DFT results

SbPTe (#129) was studied in r2SCAN+D3(BJ), where its formation energy per atom equals 0.31 eV per atom.
HgRbCsTe (#215) was studied in LAK, where its formation energy per atom equals -0.91 eV per atom.
Zn₆NbMn (#123) was studied in DFT (LDA) (remark: doubtful: it includes the strain energy of another functional's geometry), where its formation energy per atom equals -0.05 eV per atom.
Within DFT-PBEsol, Ba4NiAu (C2/m) is found to have a formation energy per atom of -0.21 eV per atom.
YGaSe3 (Pnma) was studied in MACE-MPA-0+D3(BJ) (machine-learned potential), where its formation energy per atom equals -1.19 eV per atom.
AlGa₃NSb₃ (#160) was studied in DFT (LDA) (remark: doubtful: it includes the strain energy of another functional's geometry), where its formation energy per atom equals -0.02 eV per atom.
In₂MgSe₄ (#111) was studied in mBEEF (remark: doubtful: it includes the strain energy of another functional's geometry), where its formation energy per atom equals -0.83 eV per atom.
Within mBEEF, Ta₂Bi₂O₇ (#227) (remark: doubtful: it includes the strain energy of another functional's geometry) is found to have a formation energy per atom of -2.06 eV per atom.
Within DFT (LDA), Co₄Pt₄Ge (#139) is found to have a formation energy per atom of -0.12 eV per atom.
Sn₂TaS₆ (#12) was studied in rVV10, where its formation energy per atom equals -0.69 eV per atom.
AuPd₃Ta₄ (#6) was studied in MACE-MPA-0 (machine-learned potential), where its formation energy per atom equals -0.13 eV per atom.
WHfS₂Te₂ (#156) was studied in RPA@r2SCAN, where its formation energy per atom equals -0.74 eV per atom.
Ge2SiC2 (C2/m) was studied in PET-OMAD-S (machine-learned potential), where its formation energy per atom equals 0.59 eV per atom.
Fe5Sn (P-3m1) was studied in DFT (LDA), where its formation energy per atom equals 0.05 eV per atom.
SnHf₂SSe₅ (#156) was studied in rev-vdW-DF2, where its formation energy per atom equals -1.07 eV per atom.
Within DFT-PBEsol, ZnSeO₄ (#88) (remark: doubtful: it relaxed to a cell whose proportions differ from the given one's by over 8%) is found to have a formation energy per atom of -0.91 eV per atom. In the lab, ZnSeO4 (phase not stated) shows a formation enthalpy of -674 kJ/mol.